Calculations on Ru5Pt4 [I4/mmm] with HISS yield a calculated band gap of 0.00 eV.
Calculations on the (001) face of FeLuO3 orthoferrite (10.1 Å film) with DFT (PBEsol) yield a calculated band gap of 0.00 eV. When bulk FeLuO3 (orthorhombic perovskite, Pnma) is measured, the optical gap is 2.06 eV (powder, direct-transition Tauc fit, UV-vis absorbance).
Calculations on the (11-20) surface of KNaHg2Br6 [R-3] (7.1 Å film) with DFT (PBEsol) yield a calculated band gap of 2.55 eV.
With r2SCAN meta-GGA, we obtain for LiNbO3-type zinc metagermanate [R3c, rhombohedral] a calculated band gap of 2.38 eV.
Calculations on a (11-20) thin film of Al6Cu3Ir (about 8 Å thick, with Ga for the outermost Al) with DFT-LDA yield a calculated band gap of 0.00 eV.
Calculations on Cu2FeMnTe4 [P-42m, tetragonal] with PBEsol+SOC (remark: not the ground state) yield a calculated band gap of 0.00 eV.
Calculations on the (110) face of CuMoTi2 [P4/mmm, tetragonal] (8.9 Å film) with HSE06 hybrid DFT yield a calculated band gap of 0.00 eV.
Calculations on the (100) face of ScYSb [P4/nmm, tetragonal] (8.6 Å film) with HSE03 yield a calculated band gap of 0.00 eV.
Calculations on a (11-20) film of ScInAl (about 14 Å thick, with Mg for the outermost Al) with r2SCAN meta-GGA yield a calculated band gap of 0.00 eV.
With r2SCAN meta-GGA, we obtain for GaSiO3 [P-31m, trigonal] a calculated band gap of 4.29 eV.
With HISS+SOC, we obtain for a (100) thin film of TiSrN2 (about 10 Å thick, with Zr for the outermost Ti) a calculated band gap of 2.45 eV.
Calculations on Ru6GaGe [P-6m2] with DFT-LDA yield a calculated band gap of 0.00 eV.
With HISS, we obtain for the (001) surface of TiBi4 [C2/c] (6.8 Å film) (remark: doubtful) a calculated band gap of 0.26 eV.
With HSE06+D3, we obtain for a free-standing 2D crystal of TeSe2 [R-3m, rhombohedral] (2 layers) a calculated band gap of 0.73 eV.
Calculations on the (001) surface of SrN [C2/m] (6.6 Å film) with HSE06 hybrid DFT (remark: doubtful) yield a calculated band gap of 0.24 eV.
With HSE03, we obtain for a (11-20) thin film of PbMg2S3 (about 8 Å thick (on the ordered crystal's own axes), with Hg for the outermost Pb) a calculated band gap of 1.46 eV.
With DFT (PBEsol), we obtain for Bi2AsSe [R-3m, rhombohedral] a calculated band gap of 0.00 eV.
Calculations on TiNb2Ga3 [P2/m] with HSE06 hybrid DFT yield a calculated band gap of 0.00 eV.
With r2SCAN meta-GGA, we obtain for the (100) face of Y2Sb [I4/mmm, tetragonal] (4.4 Å film) a calculated band gap of 0.00 eV.
With WC, we obtain for the (100) face of Sn3Mn2O8 [C2/m, monoclinic] (10.0 Å film) a calculated band gap of 0.32 eV.
With HSE06 hybrid DFT, we obtain for the (010) surface of KAsF6 [C2/m] (3.8 Å film) a calculated band gap of 8.60 eV.
With r2SCAN meta-GGA, we obtain for Mn4Ga4Al3In [Imm2] a calculated band gap of 0.00 eV.
Calculations on the (10-10) face of Ni2W [P6/mmm, hexagonal] (10.5 Å film) with PBEsol+SOC yield a calculated band gap of 0.00 eV.
With HISS, we obtain for a (010) thin film of niobium subcarbide (about 8 Å thick, with V for the outermost Nb) a calculated band gap of 0.00 eV.